{"formula": "MgZnO2", "sg": "Pmn21", "case": "-2.4% uniaxial strain along [001], other dimensions held", "xc": "r²SCAN+rVV10", "calculated band gap [eV]": 2.26, "observed": "Mg0.5Zn0.5O (alloy): band gap 4.5 eV (film, metastable solid solution)"}
{"formula": "Ga₉In₂YN₁₂", "sg": "P1, No. 1", "case": "under biaxial strain of -3% in the (010) plane", "xc": "r²SCAN+rVV10", "calculated smallest direct gap [eV]": 1.581}
{"formula": "Sc₂RhLi", "sg": "Fm-3m, No. 225", "xc": "WC", "density of states within about 0.2 eV of the Fermi level [states/eV per atom]": 0.630, "mean Fermi velocity [10⁵ m/s]": 3.993}
{"formula": "InSe", "case": "two-dimensional crystal, ε = +4% along the shortest lattice translation, zero transverse strain", "xc": "HSE06 hybrid DFT", "electron affinity [eV]": 3.60}
{"formula": "rhombohedral TaBiBa₂O₆", "xc": "SevenNet-l3i5 (machine-learned potential)", "energy relative to the C2/m structure [meV/atom]": 0.15}
{"formula": "ordered Sn₀.₂₅Ge₀.₂₅Si₀.₅O₂", "sg": "Amm2, No. 38", "xc": "WC", "electron effective mass [m_e]": 0.29}
{"formula": "ordered Sr₀.₅Ca₀.₅TiO₃", "sg": "Imm2, No. 44", "xc": "DFT (PBEsol)", "lattice constant a [Å]": 5.457, "lattice constant b [Å]": 7.671, "lattice constant c [Å]": 5.482, "density [g/cm³]": 4.623, "mean distance to the nearest neighbour [Å]": 2.025}
{"formula": "ordered Mg₀.₂Zn₀.₈S₀.₂Se₀.₈", "sg": "Imm2, No. 44", "xc": "DFT (PBEsol)", "formation energy [eV/atom]": -0.80}
{"formula": "TiNbC₂", "sg": "P4/mmm, No. 123", "xc": "DFT (PBE)", "volume [Å³/atom]": 10.7}
{"formula": "ordered Ba₀.₅Sr₀.₅CaSn", "sg": "Pmn2₁, No. 31", "xc": "DFT-LDA", "remark": "doubtful: it includes the strain energy of another functional's geometry", "formation energy [eV/atom]": -0.81}
{"formula": "AlMoWTi", "sg": "F-43m, No. 216", "xc": "DFT-LDA", "volume [Å³/atom]": 14.9}
{"formula": "InAgI₂", "sg": "I4/mcm, No. 140", "case": "under biaxial strain of +1% in the (110) plane", "xc": "r2SCAN meta-GGA", "strain normal to the (110) plane [%]": -0.840}
{"formula": "CdF₂", "case": "two-dimensional crystal", "xc": "rSCAN", "electron effective mass [m_e]": 0.54}
{"formula": "BaPbZr2O6", "sg": "Pmm2", "case": "+3% uniaxial strain along [001]", "xc": "rVV10", "calculated smallest direct gap [eV]": 3.493}
{"formula": "Pt4S3Se3Te2", "sg": "Pm", "xc": "SCAN", "density of states within about 0.4 eV of the Fermi level [states/eV per atom]": 0.194}
{"formula": "YScN2", "sg": "Fd-3m", "xc": "DFT-LDA", "remark": "doubtful: it includes the strain energy of another functional's geometry", "energy relative to the P4/mmm order [meV/atom]": -37.78}
{"formula": "delta-CuTi", "xc": "WC", "calculated band gap [eV]": 0.00}
{"formula": "ordered Hf₀.₅Zr₀.₅O₂", "sg": "R-3m, No. 166", "case": "at 3 gigapascals", "xc": "r2SCAN meta-GGA", "hole mass (harmonic mean over directions) [m_e]": 0.708}
{"formula": "L11 CuPt", "xc": "DFT-LDA", "density of states within about 0.2 eV of the Fermi level [states/eV per atom]": 0.418, "mean Fermi velocity [10⁵ m/s]": 7.526, "Drude plasma energy (mean over directions) [eV]": 7.101, "Drude plasma energy (in the basal plane) [eV]": 7.949, "Drude plasma energy (along c) [eV]": 4.989, "resistivity times mean free path, ρλ (mean over directions) [10⁻¹⁶ Ω m²]": 7.982}
{"formula": "Li₃PO₄", "sg": "I4/mmm, No. 139", "xc": "SevenNet-0 (machine-learned potential)", "lowest optical phonon at the zone centre (negative if imaginary) [cm⁻¹]": -596.0}
{"formula": "InCuNi", "sg": "P3m1, No. 156", "xc": "MACE-MPA-0 (machine-learned potential)", "elastic constant C11 [GPa]": 203.5, "elastic constant C12 [GPa]": 98.60, "elastic constant C13 [GPa]": 73.29, "elastic constant C33 [GPa]": 158.1, "elastic constant C44 [GPa]": 28.96}
{"formula": "InBSb₂", "sg": "P3m1, No. 156", "case": "at 4.5 gigapascals", "xc": "DFT (PBE)", "density of states within about 0.2 eV of the Fermi level [states/eV per atom]": 0.290, "mean Fermi velocity [10⁵ m/s]": 5.431}
{"formula": "Al₄CuIr", "sg": "P4/mmm, No. 123", "xc": "DFT (PBEsol)", "formation energy [eV/atom]": -0.33}
{"formula": "ordered W₀.₅Mo₀.₅Te₂", "sg": "P-6m2, No. 187", "case": "+3% (0001) biaxial strain, out-of-plane dimension fixed", "xc": "rev-vdW-DF2", "mean distance to the nearest neighbour [Å]": 2.756, "shortest distance from Mo to its first shell of neighbours [Å]": 2.754, "longest distance from Mo to its first shell of neighbours [Å]": 2.754}
{"formula": "AlSb", "sg": "F-43m", "case": "on the lattice of GaSb", "xc": "PET-OMat-S (machine-learned potential)", "longitudinal speed of sound in a polycrystal [km/s]": 4.633, "transverse speed of sound in a polycrystal [km/s]": 2.617, "elastic Debye temperature [K]": 278.9, "observed": "unstrained AlSb (F-43m): longitudinal speed of sound 4.91 km/s, transverse speed of sound 2.84 km/s, Debye temperature 292 K"}
{"formula": "ordered PbHf₀.₅Ti₀.₅O₃", "sg": "P4mm, No. 99", "xc": "r²SCAN+rVV10", "remark": "without LO-TO splitting", "highest zone-center phonon [cm-1]": 789}
{"formula": "CaSrMn2O6", "sg": "P4/mmm", "xc": "DFT (PBE)", "remark": "not the ground state", "calculated band gap [eV]": 0.00}
{"formula": "InSc₆N₇", "sg": "Immm, No. 71", "case": "shear strain of +6.75% between the [100] and [001] directions", "xc": "DFT-LDA", "mean distance to the nearest neighbour [Å]": 2.148, "shortest distance from Sc to its first shell of neighbours [Å]": 2.122, "longest distance from Sc to its first shell of neighbours [Å]": 2.348}
{"formula": "ordered MnSe₀.₅Te₀.₅", "sg": "P-6m2, No. 187", "case": "under biaxial strain of -1.2% in the (0001) plane", "xc": "DFT (PBE)", "magnetic moment [μB/atom]": 0.00}
{"formula": "L12 PtNi₃", "sg": "Pm-3m, No. 221", "xc": "optB86b-vdW", "magnetic moment [μB/atom]": 0.59, "observed": "saturation moment per atom 0.38 μB (Cu3Au type (L1_2), ordered, annealed, ordered; extrapolated to 0 K)"}
{"formula": "Ge₂Sb₂O₅", "sg": "P-3m1, No. 164", "xc": "HSEsol", "calculated band gap [eV]": 0.00}
{"formula": "ordered AlAs₀.₄Sb₀.₆", "sg": "I-4m2, No. 119", "case": "under biaxial strain of +1.5% in the (001) plane", "xc": "DFT (PBEsol)", "energy relative to the unstrained cell [meV/atom]": 3.157, "mean in-plane stress, positive in tension [GPa]": 1.267}